Computed values

Task: estimate the Boltzmann equation in the hybrid HSE06 result for SrThV2O8 [P2_1/c, monoclinic] (temperature: 300).
Answer: mean fractional phonon linewidth ⟨Γ/ω⟩ at T = 300 K from HSE06 2.2 % and fractional contribution of the wave-like channel to κph at T = 300 K (BTE, HSE06 force constants) 19.91 %

Task: estimate the time-dependent r2SCAN result for HfNbC2 [R-3m].
Answer: main EELS peak energy (TDDFT) 23.4 eV